First-principles data

At the vdW-DF-cx level, germanium-site cobalt (CoGe) in ZnGeO₃ (No. 62) (1/8 substitution) (remark: doubtful: it includes the strain energy of another functional's geometry) shows a substitution energy of 2.46 eV.
According to OFR2, titanium-site rhenium (ReTi) in rock salt TiN (1/16 substitution) (remark: doubtful) has a substitution energy of 4.94 eV.
At the MACE-MPA-0 (machine-learned potential) level, platinum-site iridium (IrPt) in fluorite-type Sn₂Pt (No. 225) (1/8 substitution) shows a substitution energy of 0.38 eV.
According to r²SCAN, potassium-site strontium (SrK) in ReKO₄ (No. 15) (1/4 substitution) (remark: doubtful) has a substitution energy of -1.52 eV.
At the r2SCAN+SOC level, selenium-site sulfur (SSe) (next to 3 Ba and 3 La) in La₂BaSe₃ (No. 164) (1/12 substitution) (remark: doubtful: it includes the strain energy of another functional's geometry) shows a substitution energy of -0.21 eV.
According to r²SCAN, palladium-site rhodium (RhPd) (4-fold site) in Pd₂Si (No. 157) (1/18 substitution) has a substitution energy of -0.19 eV.
According to r²SCAN, Ta substituting for Zr in ZrNbCo4 (F-43m) (1 in 4) has a substitution energy of 0.02 eV.
At the PET-OMAD-S (machine-learned potential) level, niobium-site zirconium (ZrNb) (next to 12 Al) in Al₁₀Nb₃Ti₃ (No. 65) (1/6 substitution) shows a substitution energy of -0.56 eV.